DFT results

cubic PO2 (space group Im-3) by TASK → hole effective mass (harmonic mean over directions) 2.981 mₑ, median energy of optical transitions 9.563 eV
cubic SnCuPtSc (space group F-43m) by GGA-PBEsol → bulk modulus K 139 GPa
Co6BGa2 (space group P-62m), no spin by r2SCAN meta-GGA → cell volume per atom 10 Å³/atom
triclinic C4H12Cl6O4Ta2 (space group P-1) by r2SCAN+D3(BJ) → cell volume per atom 13 Å³/atom
rhombohedral Ga3AuZr2 (space group R-3m) by GGA-PBEsol → cell volume per atom 17 Å³/atom
hexagonal Pb3Ni2IrLa3 (space group P-62m), -0.75% biaxial strain in the (0001) plane by GGA-PBEsol → density of states within about 0.2 eV of the Fermi energy 0.495 states/eV per atom, E(ε) − E(0) 0.959 meV atom⁻¹, half-trace of the in-plane stress tensor (compression negative) -0.941 GPa
rhombohedral silver aluminum disulfide (AgAlS2) (space group R-3m) by GGA-PBEsol → formation energy -0.7 eV per atom
triclinic C16H10ZnN4O2 (space group P-1) by r2SCAN meta-GGA (remark: doubtful) → effective mass of electrons 5.30 mₑ